DFT results

Formula & Space group & Case & Functional & Remark & Result \\
\hline
SmTl$_{3}$ & Pm$\bar{3}$m, no. 221 & (111) slab, film 8.2 angstroms in thickness & DFT-PBEsol & - & surface energy σ 0.64 J m⁻² \\
Sb$_{4}$SeTe$_{5}$ & Imm2, no. 44 & (100) slab, film 4.3 angstroms in thickness & DFT-HSE06 & - & work function Φ 4.07 eV \\
PuO$_{2}$ & Fm$\bar{3}$m, no. 225 & neutral oxygen vacancy, 24 atoms per supercell & TM & - & net spin magnetic moment per cell 34 μB; largest atomic spin magnetic moment 4.356 μB \\
Ca2InBi5 & I4/mmm & neutral Ca-on-Bi antisite (next to 6 Bi, 4 Ca and 2 In), 32-atom cell, from the pure elements & DFT-PBEsol & - & formation energy -0.66 eV \\
At$_{2}$Br & C2, no. 5 & two-dimensional (2D) nanosheet, 1L & r²SCAN+D3(BJ) & - & energy of cleavage 0.20 J m⁻² \\
Sr3In2Sn2 & Immm & Al substituting for Sn, 1 in 10 & DFT-r2SCAN & - & unit-cell edge length a 4.624 Å; b 4.998 Å; c 20.66 Å; average distance from the dopant site to its 2 nearest neighbors 2.702 Å; ΔV$_{atom}$/V$_{atom}$ -0.218 % \\
Pd3Ni2 & C2/c & neutral Ni-on-Pd antisite (next to 6 Ni and 6 Pd), 30-atom cell & DFT-PBEsol & - & electronic DOS in a window of about ±0.4 eV centered on the Fermi energy 1.491 states/eV per atom; near-E$_{F}$ spin polarization -56.24 %; net spin magnetic moment per cell 15.4 μB; largest atomic spin magnetic moment 0.852 μB \\
Ta$_{2}$WMoSe$_{8}$ & P1, no. 1 & neutral tantalum vacancy (site 1 of 2), 24-atom cell, μ$_{i}$ = μ$_{i}$(pure element) & DFT-HSE06 & doubtful: it includes the strain energy of another functional's geometry & formation energy 5.21 eV \\